Computed values

With hybrid DFT (HSE06), we obtain for Sr4Cu4Bi3Sb in Imm2 a mixing energy relative to SrCuBi and SrCuSb in the P63/mmc structure of 1.524 meV per atom.